DFT results

amorphous InGaZnO4 of low density (5.24 g/cm³), O atom (bonded to 1 In, 1 Ga and 1 Zn at 1.88 to 2.05 Å), defect-free, quenched sample 8 / HSE06 on r²SCAN geometries (remark: such values missed their lab check; a learned potential made the glass) / quadrupole coupling C_Q of ¹⁷O 5.08 MHz